Simulation summary

The reaction O-[C4H12NSi]* + Hf(OiPr)4 → O-Hf(OiPr)3* + [C4H12NSi]OiPr (Hf(OiPr)4 = tetraisopropoxohafnium) at a full inhibitor layer of bis(dimethylamino)dimethylsilane (bound by SiMe2(NMe2)2 + H* → SiC4H12N* + C2H7N; 2.1 per nm²) on amorphous SiO2 with 4.1 OH/nm² (1.45 nm² supercell, gas pressure 10 Pa) was studied in transition-state theory on rev-vdW-DF2//r2SCAN+rVV10 (remark: not checked against measurements; an unconfirmed saddle; one patch of a glass that a learned potential made; the slab has a lower form; with estimated vibrations), where its log10 k_fwd (k_fwd in s⁻¹, adsorbed reactant) at 250 °C equals -5.5.
Within r2SCAN+SOC, intermetallic LuSn2 in #63 (structure optimized with r2SCAN, axes chosen so that b > a > c) is found to have a G/A (ballistic) across (111) of 0.513 ×10¹⁵ S/m².
(In, Gd)-codoped w-AlN with In on 4.17% and Gd on 4.17% of cation sites (zero pressure, one Al44In2Gd2N48 SQS) was studied in DFT (PBEsol) (remark: the same calculation in r2SCAN+rVV10 missed its lab check), where its thickness coupling coefficient kt² equals 7.7 %.
Within HISS, the V_O–Ga_Zn center in indium gallium zinc oxide InGaZnO4 in #10 (cations ordered, O site, first shell of 2 Ga + 2 Zn with mean distance 1.99 Å, m_tot = 1 μB at q = +2 and 0 μB at q = +1, metastable (not lowest-energy) state at q = +2) (remark: one charge is never the lowest (negative U); the pair isn't bound at some charges; this method missed its lab check) is found to have a double donor level (+/2+) above E_v of 2.34 eV and a double donor level (+/2+) below E_c of 1.71 eV.
gaseous SnI3 (name: tin triiodide) was studied in PBE0-D3(BJ)//ωB97X-D3(BJ) (remark: not checked against measurements), where its first vertical ionization energy equals 8.20 eV, its first adiabatic ionization energy equals 7.71 eV and its adiabatic electron affinity E_ea equals 3.80 eV.
Within ωB97M-V without VV10//ωB97X-D3(BJ), gaseous CdH (name: cadmium monohydride) (remark: not checked against measurements) is found to have an average static electronic dipole polarizability of 7.51 Å^3.
the gas-phase dissociation Co(allyl)(CO) → Co(allyl) + CO was studied in ωB97M-V//ωB97X-D3(BJ) (remark: not checked against measurements), where its bond dissociation energy at 0 K equals 1.68 eV.
cerium-doped Hf0.5Zr0.5O2 in the polar Pca2_1 phase, Ce on 6.25% of cation sites (Hf15Zr15Ce2O64 SQS supercell, one configuration, matched to the polar phase's (111) plane at +2% biaxial strain, own lowest-energy orientation) was studied in HSE06 on r2SCAN+rVV10 geometries (remark: not checked against measurements), where its calculated band gap E_g (counting any defect levels) equals 3.90 eV.
amorphous Ta2O5 (over 5 cells of 105 atoms) was studied in r2SCAN on r2SCAN+rVV10 geometries (remark: a learned potential made the glass), where its calculated median Γ–Γ gap including band-tail levels equals 3.71 eV.
Within RPBE-D3//r2SCAN+rVV10, HNMe2 adsorbed on aminated monoclinic HfO2(001), with 3.8 bridging NH2 and 3.8 bridging OH per nm² (coverage 0.95 per nm², intact) (remark: not checked against measurements; the surface is metastable, as it has a lower form) is found to have an E_ads (negative for stable adsorption) of -0.70 eV.
Within HSE06 on r2SCAN geometries, an O atom (of a hydroxyl; neighbours In at 2.20 Å (which has 5 O), In at 2.25 Å (5 O); H at 0.972 Å; 0.97 Å from the defect) at an O vacancy holding two H (charge +2; as one H on metal and a hydroxyl; the missing O was bonded to 4 In; nearest metals In at 2.1 Å, In at 2.3 Å, In at 2.6 Å, In at 2.6 Å and In at 3.3 Å) in In-Ga-Zn oxide (amorphous, 4:2:3 metal atomic ratio) (remark: such values missed their lab check; a learned potential made the glass) is found to have a ¹⁷O QCC (C_Q) of -5.95 MHz and an electric field gradient asymmetry parameter of 0.56.
A Cr_Si center in β-Si3N4 (under the most favourable growth conditions for the dopant, Δμ_Cr = -0.72 eV and Δμ_Si = -1.6 eV relative to the elemental phases) was studied in r2SCAN with HSE06 band edges (remark: an unsure finite-size correction; not checked against measurements), where its defect formation energy of the -3 charge state for E_F at the valence band edge equals 15.44 eV and its defect formation energy of the -4 charge state for E_F at the valence band edge equals 21.33 eV.
Within DD-PBE0, fluorine substituting for oxygen in amorphous indium gallium zinc oxide (In:Ga:Zn = 2:1:1) (O site with Ga–O = 1.79 Å, Zn–O = 1.93 Å and In–O = 2.08 Å before defect formation) (remark: a learned potential made the glass; not checked against measurements; one site in one model) is found to have a transition level (-/+) below E_c of -0.95 eV.
Within HSE06-D3//r2SCAN+rVV10, AlEt3 adsorbed on Si(100)-(2×1), with one H on each dimer atom (molecular adsorption, coverage 0.85 nm⁻²) (remark: not checked against measurements; counts from the monomer, though the vapour can be largely dimers) is found to have an E_ads (negative for stable adsorption) of -0.84 eV.
a single W adatom at an A step (with a square microfacet) of Al(111) was studied in DFT (PBEsol) (remark: the same calculation in r2SCAN+rVV10 missed its lab check on metal adatoms; the adatom is metastable, as it's lower once it enters or rearranges the surface), where its step-foot adsorption energy, E_ads = E(slab+atom) − E(slab) − E(atom) equals -6.518 eV.
Within ωB97M-V//ωB97X-D3(BJ), the gas-phase dissociation InF3(OMe2)⁺ (in loosely held pieces) → InF3⁺ + Me2O (remark: not checked against measurements) is found to have a ΔE_diss(0 K) of 3.72 eV.
Within r2SCAN meta-GGA, B at the Σ11 (113)[1-10] symmetric tilt grain boundary in bcc Mo (most stable interstitial site, one solute atom per 0.99 nm²) (remark: this method missed its lab check) is found to have a segregation energy relative to an interstitial site in bulk Mo (negative = favorable segregation) of -3.75 eV.
Within DD-RSH-CAM, an Al_Mo center in 3R-MoS2 (remark: this method missed its lab check) is found to have a max. stable charge state q of 0.00 e.
the reaction MoO(NH2)Cl2* → MoO(NH2)Cl* + Cl* on Mo/N-terminated β-Mo2N(001) was studied in r2SCAN+rVV10//rev-vdW-DF2 (remark: the same calculation in rev-vdW-DF2 missed its lab check; the program warned about an electronic state), where its activation energy from the adsorbed reactant equals 0.57 eV.
Within RPBE//rev-vdW-DF2, the elementary step SiH2OC(CH3)(CHC(CH3)(O))* → SiHOC(CH3)(CHC(CH3)(O))* + H* over the Rh(211) slab (remark: not checked against measurements; a bond is so stretched that an adsorbate may be little more than its pieces) is found to have a reaction energy with each species adsorbed separately of -0.47 eV.
Within r2SCAN+rVV10//rev-vdW-DF2, an adlayer of N(CH3)2 on Si-terminated TiSi(210) (axes b < c < a) (0.97 nm² cell) (remark: not checked against measurements) is found to have an integral formation energy per adsorbate at 1.0 nm⁻² coverage, vs. CH4(g), NH3(g) and H2(g) of 1.27 eV, an integral formation energy per adsorbate at 2.1 nm⁻² coverage, vs. CH4(g), NH3(g) and H2(g) of 1.32 eV, an integral formation energy per adsorbate at 3.1 nm⁻² coverage, vs. CH4(g), NH3(g) and H2(g) of 1.35 eV, an integral formation energy per adsorbate at 4.1 nm⁻² coverage, vs. CH4(g), NH3(g) and H2(g) of 1.40 eV, an integral formation energy per adsorbate at 5.1 nm⁻² coverage, vs. CH4(g), NH3(g) and H2(g) of 1.55 eV and an integral formation energy per adsorbate at 6.2 nm⁻² coverage, vs. CH4(g), NH3(g) and H2(g) of 1.93 eV.
Within PBE0-D3(BJ)//ωB97X-D3(BJ), the gas-phase dissociative ionization e⁻ + NEt2 → NEt + C2H5⁺ + 2 e⁻ (parent molecule: diethylaminyl radical) (remark: not checked against measurements) is found to have an E_th (thermochemical, 0 K) of 11.25 eV.
Within HSE06 on r2SCAN geometries, an O atom (bonded to 4 In; 2.68 Å from the defect) at an O vacancy holding one H (charge +1; as H on metal; the missing O was bonded to 4 In; nearest metals In at 1.9 Å, In at 2.2 Å, In at 2.3 Å, In at 2.5 Å and In at 3.7 Å) in In2O3 (amorphous) (remark: such values missed their lab check; a learned potential made the glass) is found to have a ¹⁷O QCC (C_Q) of 3.33 MHz.
An O atom (bonded to 2 In and 1 Zn at 1.89 to 2.11 Å) in In-Ga-Zn oxide (amorphous, 3:1:2 metal atomic ratio) (melt-quench model no. 1, without defects) was studied in r2SCAN meta-GGA (remark: such values missed their lab check; a learned potential made the glass), where its ¹⁷O QCC (C_Q) equals 3.38 MHz and its electric field gradient asymmetry parameter equals 0.33.
Within PBE0-D3(BJ)//ωB97X-D3(BJ), the gas-phase abstraction NbI5 + CH3 → NbI4 + CH3I (remark: the same calculation in ωB97M-V missed its lab check on transition metals' reaction enthalpies) is found to have an enthalpy change from reactants to products at 298 K of -104.8 kJ mol⁻¹.
Within harmonic transition-state theory on optB88-vdW//rev-vdW-DF2, the reaction OH* → H* + O* on Al/Co-terminated CoAl(110) (remark: the same calculation in rev-vdW-DF2 missed its lab check on barriers) is found to have a 200 °C forward rate constant, log10(k/s⁻¹) of 6.0, a 300 °C forward rate constant, log10(k/s⁻¹) of 7.3, a 400 °C forward rate constant, log10(k/s⁻¹) of 8.2 and a log10 k_b (s⁻¹ per site, unit coverages) at 300 °C of 0.3.
Within r2SCAN+rVV10, La- and Ta-codoped o-Hf0.5Zr0.5O2 (Pca2₁), La at 6.25% and Ta at 6.25% of the cation sublattice (at zero stress, one Hf14Zr14La2Ta2O64 SQS realization, spatially uniform switching, roles of polar and spacer layers exchanged) (remark: another path to the same state is lower) is found to have a transition-state cell volume normalized per cation site of 36.10 Å^3 and a calculated band gap E_g (at the transition state) of 4.56 eV.
A P_Ge center in α-quartz GeO2 in #152 (ground-state configuration in each charge state) was studied in HSE06 hybrid DFT (remark: not checked against measurements), where its min eig(P_ij), elastic dipole tensor, q = +1, E_F − E_VBM = 0 (positive for expansion) equals -4.2 eV, its intermediate principal double-force moment of the defect (elastic dipole, positive = expansive), charge +1, Fermi level at the top of the valence band equals -2.7 eV and its elastic dipole tensor, max. principal value (q = +1, E_F at VBM, > 0 for expansion) equals -1.7 eV.
Within r2SCAN+rVV10, tungsten cluster containing 5 atoms, supported on copper(111) (lowest total energy among the structures sampled, no cluster-surface reaction) (remark: this method missed its lab check; rests on an intact structure that is metastable against reacting with the surface) is found to have a single-atom removal energy, referenced to an isolated adatom on the surface of 2.99 eV.
The reaction Si-N + H2 → Si-H + H-N of one molecule with one Si-N bond in amorphous Si2N2O (at the bond with the lowest transition state found) was studied in r2SCAN+rVV10 (remark: barely checked against measurements; a learned potential made the glass; probably about 0.2 eV too low, to judge by coupled cluster on molecules), where its activation energy relative to the molecule's lowest-energy state next to the bond equals 0.55 eV.
One triplet O2 molecule in amorphous Si-O-C network in which 9% of the atoms are C and none are H (model stoichiometry Si42C10O64) (energetically preferred site in one glass model, centered 3.1 Å from the nearest atom of the unperturbed network, closest approach O–O at 3.02 Å, guest at rest) was studied in r2SCAN+rVV10 (remark: the glass is a bond-switching model; the search can miss sites where the gas takes an electron or reacts), where its harmonic wavenumber ν̃ of the highest-frequency guest mode in a rigid glass matrix equals 1640 cm-1, its 2nd largest harmonic wavenumber of the guest species with the host immobilized equals 110 cm-1, its 3rd highest harmonic normal-mode frequency of the gas species with the glass network fixed equals 80 cm-1, its 4th highest guest harmonic frequency in the frozen-host approximation equals 70 cm-1, its 5th highest guest harmonic frequency in the frozen-host approximation equals 60 cm-1 and its 6th highest guest harmonic frequency in the frozen-host approximation equals 50 cm-1.
the S–Bi pair (neutral atoms, isolated) (for the lowest-energy unrestricted determinant found) was studied in scalar-relativistic r2SCAN, where its ⟨S**2⟩ at r = 0.7 Å equals 0.76, its ⟨S**2⟩ at r = 0.8 Å equals 0.76, its ⟨S**2⟩ at r = 0.9 Å equals 0.76, its ⟨S**2⟩ at r = 1 Å equals 0.76, its ⟨S**2⟩ at r = 1.1 Å equals 0.76 and its ⟨S**2⟩ at r = 1.2 Å equals 0.76.